crystal & space group & theory & result \\
\hline
In$_{12}$Bi$_{3}$Sb & P4/mmm, No. 123 & r2SCAN+rVV10 & In–Bi nearest-neighbor distance 3.28 Å; shortest In–In distance 3.28 Å; In–Sb nearest-neighbor distance 3.28 Å \\
CsErSiS$_{4}$ & P2$_{1}$2$_{1}$2$_{1}$, No. 19 & r2SCAN+rVV10 & Si–S nearest-neighbor distance 2.10 Å; Er–S nearest-neighbor distance 2.73 Å; Cs–S nearest-neighbor distance 3.40 Å \\
BaCa5Au6 & P2/m & r2SCAN & Ca–Au nearest-neighbor distance 3.04 Å; Ba–Au nearest-neighbor distance 3.29 Å \\
Sc$_{3}$RuPt$_{2}$Ga$_{3}$ & P$\bar{6}$2m, No. 189 & r2SCAN & Ru–Ga nearest-neighbor distance 2.59 Å; Pt–Ga nearest-neighbor distance 2.68 Å; Sc–Pt nearest-neighbor distance 2.80 Å \\
C28H22CuN4O6 & P-1 & r2SCAN+rVV10 & H–C nearest-neighbor distance 1.08 Å; C–O nearest-neighbor distance 1.23 Å; N–C nearest-neighbor distance 1.33 Å; shortest C–C distance 1.37 Å; Cu–O nearest-neighbor distance 1.97 Å \\
Ti$_{2}$RhIrSb$_{2}$ & Pm, No. 6 & r2SCAN & Rh–Sb nearest-neighbor distance 2.63 Å; Ti–Ir nearest-neighbor distance 2.64 Å; Ti–Rh nearest-neighbor distance 2.64 Å; Ir–Sb nearest-neighbor distance 2.65 Å \\
ZrAgAu & Imm2, No. 44 & r2SCAN & Zr–Ag nearest-neighbor distance 2.89 Å; Ag–Au nearest-neighbor distance 2.92 Å \\
SrCuSn2 & Cmcm & r2SCAN & Cu–Sn nearest-neighbor distance 2.57 Å; Sr–Sn nearest-neighbor distance 3.48 Å \\
Ba$_{2}$Rh$_{3}$AgBi$_{4}$ & P$\bar{4}$m2, No. 115 & r2SCAN+rVV10 & Rh–Bi nearest-neighbor distance 2.70 Å; Ag–Bi nearest-neighbor distance 2.82 Å; Ba–Rh nearest-neighbor distance 3.60 Å \\
RhSnS3 & P21/m & r2SCAN+rVV10 & Rh–S nearest-neighbor distance 2.38 Å; Sn–S nearest-neighbor distance 2.49 Å \\
Sc3MgN & Pm & r2SCAN & Sc–N nearest-neighbor distance 2.20 Å; shortest Sc–Sc distance 3.05 Å; Sc–Mg nearest-neighbor distance 3.19 Å \\
Ta2TeSe2 & P21/m & r2SCAN & Ta–Se nearest-neighbor distance 2.54 Å; Ta–Te nearest-neighbor distance 2.89 Å \\
Cu$_{2}$AlTe$_{3}$ & Cc, No. 9 & r2SCAN+rVV10 & Cu–Te nearest-neighbor distance 2.53 Å; Al–Te nearest-neighbor distance 2.61 Å \\
Zr$_{4}$NiGe & P4/mcc, No. 124 & r2SCAN & shortest Ge–Ge distance 2.69 Å; shortest Ni–Ni distance 2.69 Å; Zr–Ni nearest-neighbor distance 2.76 Å \\
V$_{4}$CN & C2/m, No. 12 & r2SCAN & V–N nearest-neighbor distance 2.00 Å; V–C nearest-neighbor distance 2.01 Å \\
CaIn2Bi2 & I4/mmm & r2SCAN+rVV10 & shortest In–In distance 3.03 Å; shortest Bi–Bi distance 3.06 Å; Ca–Bi nearest-neighbor distance 3.39 Å \\
BaTiSe2S & P4/mmm & r2SCAN+rVV10 & Ti–S nearest-neighbor distance 2.37 Å; Ti–Se nearest-neighbor distance 2.54 Å; Ba–Se nearest-neighbor distance 3.47 Å \\
RbKMg2As2 & P4mm & r2SCAN+rVV10 & Mg–As nearest-neighbor distance 2.71 Å; K–As nearest-neighbor distance 3.48 Å; Rb–As nearest-neighbor distance 3.52 Å \\
HoTm$_{5}$N$_{6}$ & C2/m, No. 12 & r2SCAN & Tm–N nearest-neighbor distance 2.38 Å; Ho–N nearest-neighbor distance 2.41 Å \\
Zr4SnSiC2 & P-6m2 & r2SCAN & Zr–C nearest-neighbor distance 2.30 Å; Zr–Si nearest-neighbor distance 2.84 Å; Zr–Sn nearest-neighbor distance 3.10 Å \\
Li$_{2}$PbGeBr$_{6}$ & R3, No. 146 & r2SCAN+rVV10 & Li–Br nearest-neighbor distance 2.60 Å; Ge–Br nearest-neighbor distance 2.66 Å; Pb–Br nearest-neighbor distance 2.95 Å \\
Ba$_{3}$Zn$_{2}$NpO$_{9}$ & P$\bar{3}$m1, No. 164 & r2SCAN & Np–O nearest-neighbor distance 2.01 Å; Zn–O nearest-neighbor distance 2.01 Å; Ba–O nearest-neighbor distance 2.78 Å \\
CaAgSn$_{2}$ & Cmcm, No. 63 & r2SCAN & Ag–Sn nearest-neighbor distance 2.90 Å; Ca–Sn nearest-neighbor distance 3.22 Å \\
Rb$_{2}$Pd$_{3}$ThS$_{6}$ & Fmmm, No. 69 & r2SCAN+rVV10 & Pd–S nearest-neighbor distance 2.35 Å; Th–S nearest-neighbor distance 2.80 Å; Rb–S nearest-neighbor distance 3.28 Å \\